DFT results

Zn$_{2}$PtCa (space group Pnma) / r²SCAN / mean Bader charge on calcium atoms 1.39 e / mean Bader charge on platinum atoms -1.52 e / mean Bader charge on zinc atoms 0.06 e